## a-HfO2 with a surface OH coverage of 6.7 per nm², reaction O-[C3H9Si]* + Hf(NMe2)4 → O-Hf(NMe2)3* + [C3H9Si]NMe2 (Hf(NMe2)4 = tetrakis(dimethylamido)hafnium) at a full inhibitor layer of methoxytrimethylsilane (bound by SiMe3(OMe) + H* → SiC3H9* + CH4O; 2.5 per nm²), 10 Pa gas pressure, 1.19 nm² cell
transition-state theory on rev-vdW-DF2//r²SCAN+rVV10 results
remark: not checked against measurements; an unconfirmed saddle; one patch of a glass that a learned potential made; other bonds change too; with estimated vibrations
log10 of the rate constant of the reaction from the adsorbed state in s⁻¹ (250 °C): -10.7

## a-SiO2 with a surface OH coverage of 4.1 per nm², inhibitor layer of acetylacetone (enol) (bound by Hacac → C5H7O2* + H*, opening a bond of the surface), A = 1.45 nm² per cell
optB88-vdW//r²SCAN+rVV10 results
remark: r2SCAN+rVV10 missed its lab check on layers' densities and losses; one more molecule would fit; one patch of a glass that a learned potential made; the slab has a lower form; this layer may not form
reaction energy per added molecule (from 0 to 0.7 per nm²): -1.19 eV
reaction energy per added molecule (from 0.7 to 1.4 per nm²): -0.71 eV

## amorphous indium zinc oxide with an atomic In:Zn ratio of 1:3, O atom (of a hydroxyl; neighbours Zn at 1.95 Å (which has 4 O), In at 2.21 Å (6 O), In at 2.21 Å (5 O); H at 1.060 Å; 1.06 Å from the defect) at interstitial H (charge -1; as a hydroxyl; nearest metals Zn at 2.2 Å, In at 2.4 Å, Zn at 2.5 Å, In at 2.6 Å and Zn at 2.6 Å)
LAK ΔSCF on r²SCAN geometries results
remark: a learned potential made the glass; it may ionize in a larger cell; metals trap two of the electrons, and in HSE06 such forms are almost never as stable as charge +1; includes a lasting rearrangement of the glass; without the cell's charged background, about 0.2 eV higher per unit of positive charge
core-level O 1s binding-energy shift (relative to its element's mean in the defect-free film): 0.60 eV

## clean (10-10)-oriented GaN surface, reaction AlCl3(g) → AlCl2* + Cl* (dissociative adsorption; AlCl2 goes to the N atom and Cl to the Ga atom) at two top atoms that surface each other across a trough (bare Ga and bare N), A = 1.32 nm² per surface cell
ωB97M-V//r²SCAN+rVV10 results
remark: not checked against measurements
adsorption energy before reaction (negative if bound): -3.54 eV
reaction energy (from the separated reactants to the product): -3.40 eV

## a-Al2O3 with a surface OH coverage of 7.2 per nm², inhibitor layer of HCOOH (bound by HCOOH + OH* → CHO2* + H2O), A = 1.11 nm² per cell
HSE06-D3(BJ)//r²SCAN+rVV10 results
remark: r2SCAN+rVV10 missed its lab check on layers' densities and losses; one patch of a glass that a learned potential made; sensitive to the site; the slab has a lower form
saturation coverage (until sites run out or further molecules gain over 0.8 eV less than the first): 4.5 molecules per nm²

## In-doped stepped Rh(211) (one substitutional dopant in the top plane)
rev-vdW-DF2 results
remark: this method missed its lab check on pure metals
substitution energy (In taken from gaseous InH3 minus 3/2 H2, Rh returned to solid Rh): -4.14 eV
segregation energy (from the like site 4.5 Å deep, negative if this site is favored): -2.01 eV

## NH3 on a-Si3N4 with 4.3 NH2 and 4.3 NH per nm², 0.86 intact molecules per nm²
RPA+rSE@PBEsol//r²SCAN+rVV10 results
remark: not checked against measurements; one small patch, and a learned potential made the glass; the surface is metastable, as it has a lower form
adsorption energy (negative if bound): -0.59 eV

## SiGe (F-43m) with Ga on 3.12% of the Si sites (7.3×10²⁰ cm⁻³), ordered alloy, periodic array of neutral dopants, at the undoped r2SCAN lattice, no spin-orbit coupling
TASK on r²SCAN geometries results
remark: not checked against measurements
energy of the conduction valley at L relative to the band edge (undoped host): 0.541 eV
change on doping in the energy of the conduction valley at L relative to the band edge: 0.006 eV

## CaPtCd in #62, r2SCAN cell and atomic positions, with c > a > b
r²SCAN with spin–orbit coupling + Boltzmann transport with a constant mean free path results
remark: not checked against measurements
transverse orbital magnetoresistance Δρ/ρ (averaged over three axes, with field times mean free path at 100 T nm): 3.6 %
transverse orbital magnetoresistance Δρ/ρ (averaged over three axes, with field times mean free path at 1000 T nm): 69 %
longitudinal orbital magnetoresistance Δρ/ρ (averaged over three axes, with field times mean free path at 100 T nm): 0.90 %
longitudinal orbital magnetoresistance Δρ/ρ (averaged over three axes, with field times mean free path at 1000 T nm): 13 %

## A-type La2O3, point defect C_La, lowest-energy configuration for each charge state
HSE06 hybrid DFT results
remark: the same atoms are lower as another defect; the supercell may bias an open shell's anisotropy; not checked against measurements
lowest principal value of the elastic dipole (positive if it expands the crystal) (charge -3, Fermi level at the valence band top): 14.7 eV
middle principal value of the elastic dipole (positive if it expands the crystal) (charge -3, Fermi level at the valence band top): 19.2 eV
highest principal value of the elastic dipole (positive if it expands the crystal) (charge -3, Fermi level at the valence band top): 23.7 eV

## gaseous B(SiH3)2, name: bis(silyl)boron
ωB97M-V without VV10//ωB97X-D3(BJ) results
remark: not checked against measurements
mean static electronic polarizability: 11.7 Å³

## wurtzite Al0.75Sc0.25N doped with 8.33% Ga on the cation sites, (0001) thin film under +3% biaxial strain, one quasirandom Al32Sc12Ga4N48 supercell
r2SCAN meta-GGA results
remark: not checked against measurements
lattice constant a: 3.324 Å
lattice constant c: 4.877 Å

## CH3CHCHC* on Mo(110)
r²SCAN+rVV10//rev-vdW-DF2 results
remark: the same calculation in rev-vdW-DF2 missed its lab check
formation energy (against CH4(g) and H2(g)): 2.72 eV

## clean NiAl(110) surface, surface Ni atom (bonded to 6 Al and 3 Ni, and to N of the adsorbate; level with the adsorbate-free surface's top heavy atom) beside reacted N2O (split into N2 (on Ni) and O (on Al and Ni)), 1.08 nm⁻² coverage
r²SCAN on r²SCAN+rVV10 geometries results
remark: other products may be lower
Bader charge of Ni (ground state): -1.07 e
Bader charge of Ni (with the core hole, counting its charge): -0.43 e

## AlN (wurtzite), Sr content 8.33% and Hf content 8.33% of cation sites, zero external stress, random alloy modelled by one Al40Sr4Hf4N48 SQS
HSE06 hybrid DFT results
remark: the same calculation in r2SCAN+rVV10 missed its lab check
optical permittivity perpendicular to c: 4.54
optical permittivity along c: 4.74

## amorphous In-Ga-Zn-O (In:Ga:Zn = 2:2:1), O atom (bonded to 1 In and 2 Ga; 3.40 Å from the defect) at interstitial H (charge -1; as a hydroxyl; nearest metals Zn at 2.3 Å, Ga at 2.4 Å, Ga at 2.4 Å, In at 2.8 Å and In at 2.9 Å)
HSE06 on r²SCAN geometries results
remark: such values missed their lab check; a learned potential made the glass; it may ionize in a larger cell; metals trap two of the electrons, and in HSE06 such forms are almost never as stable as charge +1
quadrupole coupling C_Q of ¹⁷O: 4.93 MHz

## gas-phase reaction W(OEt)5 → W(OEt)4 + OEt
PBE0-D3(BJ) results
remark: not checked against measurements
bond dissociation enthalpy at 298 K: 311.2 kJ/mol
reaction entropy at 298 K and 1 bar: 199 J/(mol K)

## diamond cubic Si, F_i-N_Si, charge 0, C1 but nearly Cs symmetry, local vibrational mode: the 2nd highest of 3
RPBE at r²SCAN's lattice results
harmonic wavenumber (64-site cell, one k-point): 659 cm-1

## monoclinic ZrO2, space group P21/c, with Ti substituted on 12.5% of the cation sublattice, zero external stress, random alloy modelled by one Zr28Ti4O64 SQS
DFT-LDA results
mean static permittivity (at fixed strain): 21.7
lowest principal static permittivity (at fixed strain): 16.9
middle principal static permittivity (at fixed strain): 23.0
highest principal static permittivity (at fixed strain): 25.1

## reaction IrO(EtCp)* → IrO* + (EtCp)* on Ir(211)
harmonic transition-state theory on RPBE//rev-vdW-DF2 results
remark: no saddle, as the path falls straight to the products
log10 of the forward rate constant in s⁻¹ (200 °C): 10.8
log10 of the forward rate constant in s⁻¹ (300 °C): 11.1
log10 of the forward rate constant in s⁻¹ (400 °C): 11.4
log10 of the backward rate constant in s⁻¹ (300 °C, per site at unit coverages): 0.0

## Cu2As in #129
PBEsol + Boltzmann transport results
remark: the same calculation in r2SCAN missed its lab check
electron mean free path at 295 K, as ρλ over the phonon-limited resistivity (along a): 7.91 nm
electron mean free path at 295 K, as ρλ over the phonon-limited resistivity (along c): 7.94 nm
current-weighted electron mean free path at 295 K (along a): 8.37 nm
current-weighted electron mean free path at 295 K (along c): 8.18 nm

## vitreous SnO2, reaction Sn-O + HF → Sn-F + H-O of one molecule with one Sn-O bond, for one representative 2.25 Å Sn–O bond, attacked Sn coordinated by 6 O, leaving O by 3 Sn, at 106° and 118° to the breaking bond
r²SCAN+rVV10 results
remark: this method missed its lab check on reaction energies; a learned potential made the glass; other bonds change too; the search is unsure in glasses with a metal; the molecule splits at another bond first
free energy of reaction (each gas at 1 bar, 25 °C): 0.99 eV
free energy of reaction (each gas at 1 bar, 400 °C): 1.59 eV
free energy of reaction (each gas at 1 bar, 900 °C): 2.37 eV

## a 4-atom Ta cluster on monolayer WSe2, lowest form found, unreacted with the surface
r²SCAN+rVV10 results
remark: this method missed its lab check
energy per atom relative to the bulk metal: 3.56 eV
binding energy per atom against free atoms (positive if bound): 4.74 eV

## Al0.67Sc0.33N:Ti,C (rock salt, Ti cation fraction 4.17%, C anion fraction 4.17%), zero external stress, random alloy modelled by one Al30Sc16Ti2C2N46 SQS
HSE06 on r²SCAN+rVV10 geometries results
remark: this method missed its lab check
calculated band gap (counting any defect levels): 1.98 eV

## low-density amorphous InGaZnO4 (5.24 g/cm³), In atom (bonded to 5 O and 1 H; to 6 O without the defect; 2.29 Å from the defect) at an O vacancy holding two H (charge +2; as one H on metal and a hydroxyl; the missing O was bonded to 2 In and 1 Ga; nearest metals Ga at 1.8 Å, In at 2.3 Å, In at 2.4 Å, Ga at 3.2 Å and In at 3.4 Å)
HSE06 on r²SCAN geometries results
remark: such values missed their lab check, which had only other elements; a learned potential made the glass
quadrupole coupling C_Q of ¹¹⁵In: -158 MHz

## gas-phase reaction InCp + NH3 → In(NH2) + CpH
transition-state theory on PBE0-D3(BJ) results
remark: not checked against measurements; the saddle lies below the separated products; the barrier from the reactants' complex may be much higher
log10 of the rate per molecule in s⁻¹ under 100 Pa of the co-reactant (200 °C): -7.7
log10 of the rate per molecule in s⁻¹ under 100 Pa of the co-reactant (300 °C): -5.8
log10 of the rate per molecule in s⁻¹ under 100 Pa of the co-reactant (400 °C): -4.4

## the reaction CH3* → CH2* + H* on Al-terminated Al3Ti(110)
r²SCAN+rVV10//rev-vdW-DF2 results
remark: not checked against measurements
reaction energy (each species adsorbed separately): 0.12 eV

## hydrogen-covered Si(001) with a (2×1) reconstruction, reaction SnCl2(g) + H* → SnHCl2* (insertion in a surface bond) at a surface Ge atom next to Ge, in-plane supercell area of 2.36 nm²
transition-state theory on HSE06-D3(BJ)//r²SCAN+rVV10 with a CCSD(T) cluster correction results
remark: not checked against measurements
log10 of the rate of crossing the barrier in s⁻¹ (from the gas at 1 Torr, per free site, 400 °C): -5.2
log10 of the rate of crossing the barrier in s⁻¹ (from the gas at 1 Torr, per free site, 600 °C): -3.6
log10 of the rate of crossing the barrier in s⁻¹ (from the gas at 1 Torr, per free site, 800 °C): -2.5
log10 of the rate of crossing the barrier in s⁻¹ (from the gas at 1 Torr, per free site, 1000 °C): -1.8
log10 of the rate constant of crossing the barrier in s⁻¹ (from the adsorbed state, 400 °C): 1.8
log10 of the rate constant of crossing the barrier in s⁻¹ (from the adsorbed state, 600 °C): 4.3

## a regular C-C bond near the interface of SiO2 on the polar faces of 4H-SiC (model 4), 1.1 Å into the 4H-SiC from interface 1, the Si face, (0001), of 4H-SiC against SiO2
HISS results
remark: one site in one model; one charge is only metastable; the same calculation in HSE06 missed its lab check
transition level above valence band of 4H-SiC (0/-1): 4.68 eV
transition level above valence band of 4H-SiC (0/-2): 4.43 eV
transition level above valence band of 4H-SiC (-1/-2): 4.19 eV

## H2S on clean tetragonal SrTiO3(001) with an outermost SrO layer, 0.83 intact molecules per nm²
ωB97M-V//r²SCAN+rVV10 results
remark: not checked against measurements; the real surface's reconstruction is left out; at best metastable, as a reacted form is lower in r2SCAN+rVV10
adsorption energy (negative if bound): -0.44 eV

## gaseous GeMe(OMe), name: methoxo(methyl)germanium
ωB97M-V without VV10//ωB97X-D3(BJ) results
remark: not checked against measurements
mean static electronic polarizability: 9.81 Å³

## hydrogenated a-SiCN containing 39 atom % H (Si36N22C28H54 supercell), reaction Si-CH3 + HBr → Si-Br + CH4 of one molecule with one Si-CH3 bond, before the molecule arrives at one representative 1.86 Å Si–C bond, attacked Si coordinated by 2 N and 2 C, leaving C by 3 H and 1 Si at 110°, 110° and 113° to that bond
r²SCAN+rVV10 results
remark: the glass is a bond-switching model
Bader charge of the attacked Si: 2.97 e
Bader charge of the leaving C: -0.70 e